{"compound": "niobium tin carbide MAX phase", "method": "r²SCAN", "V/N [A^3/atom]": 15.9}